r2SCAN+rVV10//rev-vdW-DF2 predicts that CH3OH(ads) on Ru(0001) precovered with cyclopentadienyl (Cp) groups at 1.3 per nm² (in-plane cell area 1.59 nm²) (remark: the same calculation in rev-vdW-DF2 missed its lab check on clean surfaces; the clean surface's cell may differ in width) has a ΔE_ads relative to the clean surface (positive = weaker adsorption) of 0.09 eV.
RPBE//rev-vdW-DF2 predicts that IrCl(CO)3 adsorbed on Si-terminated IrSi(011) (axes b < a < c) precovered with 10.2 H per nm² (1.57 nm² cell) (remark: the same calculation in rev-vdW-DF2 missed its lab check on clean surfaces; the layer rearranges into a higher form than its reference, and a lower one may exist; an adsorbed state may be short-lived; it may split as it lands) has a ΔE_ads relative to the clean surface (positive = weaker adsorption) of 1.08 eV.
rev-vdW-DF2 predicts that Mo((CH3)3CN)2Cl2 adsorbed on Mo(110) precovered with 9.1 CO per nm² (1.75 nm² cell) (remark: this method missed its lab check on clean surfaces; the surface itself rearranges; the layer rearranges into a higher form than its reference, and a lower one may exist; it may split as it lands; a ligand has nearly left the adsorbed molecule; an adsorbed state may be short-lived) has a ΔE_ads relative to the clean surface (positive = weaker adsorption) of 3.06 eV.
optB88-vdW//rev-vdW-DF2 predicts that H2 adsorbed on Rh(211) already carrying 5.6 Cl adatoms per square nanometre (in-plane cell area 1.07 nm²) (remark: the same calculation in rev-vdW-DF2 missed its lab check on clean surfaces; it may split as it lands) has a ΔE_ads relative to the clean surface (positive = weaker adsorption) of 0.30 eV.
rev-vdW-DF2 gives AlH(CH3) on RuAl(100), Al termination, precovered with 2.5 (EtCp) per nm² (in-plane cell area 1.61 nm²) (remark: this method missed its lab check on clean surfaces; the layer rearranges into a higher form than its reference, and a lower one may exist; the search may have missed a lower arrangement of the layer; the clean surface's cell may differ in width) a ΔE_ads relative to the clean surface (positive = weaker adsorption) of 0.17 eV.
rev-vdW-DF2 predicts that Ir(EtCp)(cod) adsorbed on Ir(211) precovered with 7.7 O per nm² (1.82 nm² cell, cod: 1,5-cyclooctadiene) (remark: this method missed its lab check on clean surfaces; an adsorbate's ring lies on the surface, and has nearly left its metal; it binds differently on the clean surface) has a ΔE_ads relative to the clean surface (positive = weaker adsorption) of 2.02 eV.
rev-vdW-DF2 predicts that SiH3CH3 on CoSi2(111), Si termination, precovered with 3.4 (EtCp) per nm² (in-plane cell area 1.49 nm²) (remark: this method missed its lab check on clean surfaces; the layer has a lower arrangement that the search missed; the clean surface's cell may differ in width) has a ΔE_ads relative to the clean surface (positive = weaker adsorption) of -0.04 eV.
r2SCAN+rVV10//rev-vdW-DF2 predicts that SiHI2 on Si-precovered (11.8 nm⁻²), Si-terminated Mo3Si(110) (in-plane cell area 1.35 nm²) (remark: the same calculation in rev-vdW-DF2 missed its lab check on clean surfaces; an adsorbed state may be short-lived) has a ΔE_ads relative to the clean surface (positive = weaker adsorption) of 0.68 eV.
RPBE//rev-vdW-DF2 predicts that SiH3N(CH3)2(ads) on (Co,Si)-terminated CoSi(100) with Cl preadsorbed at 8.5 nm⁻² (in-plane cell area 1.17 nm²) (remark: the same calculation in rev-vdW-DF2 missed its lab check on clean surfaces; the surface itself rearranges; an adsorbed state may be short-lived; it may split as it lands; it binds differently on the clean surface) has a ΔE_ads relative to the clean surface (positive = weaker adsorption) of 0.99 eV.
r2SCAN+rVV10//rev-vdW-DF2 predicts that MoOCl4 adsorbed on (112)-oriented, Si-terminated tetragonal MoSi2 after prior adsorption of 5.6 I atoms/nm² (in-plane cell area 1.24 nm²) (remark: the same calculation in rev-vdW-DF2 missed its lab check on clean surfaces; the surface itself rearranges; the layer rearranges into a higher form than its reference, and a lower one may exist; it may split as it lands; the search may have missed a lower arrangement of the layer; it binds differently on the clean surface) has a ΔE_ads relative to the clean surface (positive = weaker adsorption) of 1.34 eV.
optB88-vdW//rev-vdW-DF2 gives SiH3SiH2 adsorbed on the Ru/Si-terminated (110) facet of RuSi with CsCl-type structure at an F precoverage of 14.4 per nm² (in-plane cell area 0.97 nm²) (remark: the same calculation in rev-vdW-DF2 missed its lab check on clean surfaces; the surface itself rearranges; the layer rearranges into a lower form than its reference; an adsorbed state may be short-lived; a bond is so stretched that an adsorbate may be little more than its pieces; the search may have missed a lower arrangement of the layer; may include a further rebuilding of the surface; the layer is metastable; the clean surface was searched harder than the layer) a ΔE_ads relative to the clean surface (positive = weaker adsorption) of 2.52 eV.
optB88-vdW//rev-vdW-DF2 gives Ti(N(CH3)2)2Cl2 adsorbed on Si-terminated C54-TiSi2(111) precovered with 7.3 CH3 per nm² (1.36 nm² cell) (remark: the same calculation in rev-vdW-DF2 missed its lab check on clean surfaces; the surface itself rearranges; the layer rearranges into a lower form than its reference; an adsorbed state may be short-lived; the layer has a lower arrangement that the search missed; may include a further rebuilding of the surface; it binds differently on the clean surface) a ΔE_ads relative to the clean surface (positive = weaker adsorption) of 1.27 eV.
RPBE//rev-vdW-DF2 predicts that NbI5 adsorbed on Si-terminated NbSi2(10-12) precovered with 7.8 Cl per nm² (in-plane cell area 1.53 nm²) (remark: the same calculation in rev-vdW-DF2 missed its lab check on clean surfaces; the surface itself rearranges; the layer rearranges into a lower form than its reference; an adsorbed state may be short-lived; it may split as it lands; the layer has a lower arrangement that the search missed; it binds differently on the clean surface) has a ΔE_ads relative to the clean surface (positive = weaker adsorption) of 1.93 eV.
RPBE//rev-vdW-DF2 gives Ti(N(CH3)2) adsorbed on Al-terminated Al3Ti(110) precovered with 8.6 C per nm² (in-plane cell area 1.4 nm²) (remark: the same calculation in rev-vdW-DF2 missed its lab check on clean surfaces; the surface itself rearranges; the layer rearranges into a lower form than its reference; the program warned about an electronic state; the layer has a lower arrangement that the search missed; may include a further rebuilding of the surface) a ΔE_ads relative to the clean surface (positive = weaker adsorption) of -1.86 eV.
r2SCAN+rVV10//rev-vdW-DF2 predicts that SiCl4 adsorbed on Si-terminated PtSi(011) (axes b < a < c) carrying 17.7 preadsorbed Pt per nm² (in-plane cell area 1.58 nm²) (remark: the same calculation in rev-vdW-DF2 missed its lab check on clean surfaces; it binds differently on the clean surface) has a ΔE_ads relative to the clean surface (positive = weaker adsorption) of -0.39 eV.
r2SCAN+rVV10//rev-vdW-DF2 gives SiH2I on Ni/Si-terminated NiSi(111) + 1.9 Me-amd/nm² precoverage (1.54 nm² cell, Me-amd: N,N'-dimethylacetamidinate) (remark: the same calculation in rev-vdW-DF2 missed its lab check on clean surfaces; the layer rearranges into a higher form than its reference, and a lower one may exist; the search may have missed a lower arrangement of the layer; the clean surface's cell may differ in width) a ΔE_ads relative to the clean surface (positive = weaker adsorption) of -0.03 eV.